r2SCAN+rVV10 run on bare Ru(0001), band of the bend of CH bonded to two C and Ru (the 7th highest in wavenumber of 7 such; 6 modes per cell) at the reacting site after the step RuCp2 → Ru(C5H5)* + C5H5*, 1.0 nm² cell (remark: such values missed their lab check in r2SCAN+rVV10; the product may have lower forms) finished: lower end of the band's harmonic frequency range = 730 cm^-1, harmonic wavenumber of the highest mode in the band = 800 cm^-1
r2SCAN+rVV10 run on a-InGaZnO₄ (6.9 OH/nm²), band of the umbrella of CH3 bonded to Sn (3 modes per cell) at the reacting site before the step O-SnMe3* + H2O → O-SnMe2(OH)* + CH4 (earlier: SnMe4 binds at O-H and loses Me as CH4), cell covering 1.2 square nanometres (remark: such values missed their lab check in r2SCAN+rVV10; one small patch, and a learned potential made the glass) finished: lower end of the band's harmonic frequency range = 1181 cm^-1, harmonic wavenumber of the highest mode in the band = 1205 cm^-1
r2SCAN+rVV10 run on H-terminated Si(100)-(2×1) (one H per dimer atom), band of the Hf-O stretch of O bonded to C and Hf (mixed with the O-C stretch of CH3 bonded to O; 2 modes per cell) at the reacting site after the step Si-H* + Hf(OMe)4 → Si-Hf(OMe)3* + MeOH, cell covering 1.2 square nanometres (remark: the product may have lower forms) finished: lower end of the band's harmonic frequency range = 497 cm^-1, harmonic wavenumber of the highest mode in the band = 505 cm^-1
r2SCAN+rVV10 run on Mo(110) with no preadsorbed species, band of the symmetric stretch of H bonded to Mo and Si (mixed with the antisymmetric stretch of H bonded to Mo and Si; 2 modes per cell) at the reacting site after the step SiH2Cl2 → SiH2Cl* + Cl*, cell covering 1.1 square nanometres (remark: such values missed their lab check in r2SCAN+rVV10; the product may have lower forms) finished: lower end of the band's harmonic frequency range = 1533 cm^-1, harmonic wavenumber of the highest mode in the band = 1547 cm^-1
r2SCAN+rVV10 run on α-cristobalite SiO₂(101) slab bearing 4.9 single silanols (≡Si-OH) per square nanometer of surface, band of the umbrella of CH3 bonded to N (mixed with the antisymmetric deformation of CH3 bonded to N; 7 modes per cell) at the reacting site after the step Mg-O-H* + Hf(NMe2)4 → Mg-O-Hf(NMe2)3* + HNMe2 (earlier: MgCp2 binds at O-H and loses Cp as CpH, then H2O replaces the grafted group's Cp with OH, releasing CpH), cell covering 1.6 square nanometres (remark: such values missed their lab check in r2SCAN+rVV10; the product may have lower forms) finished: lower end of the band's harmonic frequency range = 1427 cm^-1, harmonic wavenumber of the highest mode in the band = 1460 cm^-1
r2SCAN+rVV10 run on Si₀.₇₅Ge₀.₂₅(001)-2×1:H (termination intact outside the reaction site), band of the umbrella of SiH3 bonded to Si (2 modes per cell) at the reacting site after the step Si2H6(g) → SiH3* + SiH3* (at the two atoms of one dimer (bare Si and bare Si)), cell covering 2.4 square nanometres (remark: the product may have lower forms) finished: lower end of the band's harmonic frequency range = 850 cm^-1, harmonic wavenumber of the highest mode in the band = 866 cm^-1, harmonic vibrational wavenumber for light polarised along the surface normal = 866 cm^-1, ω_harm (E ∥ surface) = 850 cm^-1
r2SCAN+rVV10 run on hydroxylated hexagonal La₂O₃(0001) with 10.0 × 10¹⁴ OH per cm², band of the O-H stretch of weakly hydrogen-bonded OH bonded to three La (the higher in wavenumber of 2 such; 2 modes per cell) at the reacting site before the step O-H* + MoO2Cl2 → O-MoO2Cl* + HCl, cell covering 1.2 square nanometres (remark: such values missed their lab check in r2SCAN+rVV10; one of several forms of this termination) finished: lower end of the band's harmonic frequency range = 3780 cm^-1, harmonic wavenumber of the highest mode in the band = 3788 cm^-1
r2SCAN+rVV10 run on Ir(111), with a quarter layer of O in fcc hollows (2×2), band of the bend of CH bonded to two C and Ru (mixed with the bend of CH bonded to two C and Ir; the 3rd highest in wavenumber of 6 such; 3 modes per cell) at the reacting site after the step RuCp2 → Ru(C5H5)* + C5H5*, cell covering 1.0 square nanometres (remark: such values missed their lab check in r2SCAN+rVV10; the product may have lower forms) finished: lower end of the band's harmonic frequency range = 1061 cm^-1, harmonic wavenumber of the highest mode in the band = 1069 cm^-1
r2SCAN+rVV10 run on β-phase Si₃N₄ (101̄0) surface with areal densities of 4.5 NH₂/nm² and 4.5 NH/nm², band of the antisymmetric C-H stretch of CH3 bonded to Si (6 modes per cell) at the reacting site after the step N-H* + SiMe3(NMe2) → N-SiMe3* + HNMe2, cell covering 1.3 square nanometres (remark: such values missed their lab check in r2SCAN+rVV10; the product may have lower forms) finished: lower end of the band's harmonic frequency range = 3078 cm^-1, harmonic wavenumber of the highest mode in the band = 3110 cm^-1, harmonic vibrational wavenumber for light polarised along the surface normal = 3090 cm^-1, ω_harm (E ∥ surface) = 3098 cm^-1
r2SCAN+rVV10 run on Rh(111) with no preadsorbed species, band of the rock of CH3 bonded to C (mixed with the twist of CH2 bonded to C and Zn; twist of CH2 bonded to C and Rh; the highest in wavenumber of 4 such; 2 modes per cell) at the reacting site after the step ZnEt2 → ZnEt* + Et*, cell covering 1.0 square nanometres (remark: such values missed their lab check in r2SCAN+rVV10; the product may have lower forms) finished: lower end of the band's harmonic frequency range = 1212 cm^-1, harmonic wavenumber of the highest mode in the band = 1235 cm^-1